Calculated properties

Q: What does rev-vdW-DF2 give for the CH3CH2NHCH3/Ru(10-15) adsorption system?
A: The d_min(N–Ru), adsorbate N to surface Ru is 2.20 angstrom, the C–C bond length in the adsorbate is 1.52 angstrom and the longest C–N bond in the adsorbed species is 1.49 angstrom.